[DFT-r2SCAN] Th2NiC2 (I4/mmm), (110) surface, no spin: vacuum work function = 2.9 eV
[DFT-r2SCAN] NbCr2C2 (Cmcm), (132) surface: vacuum work function = 3.9 eV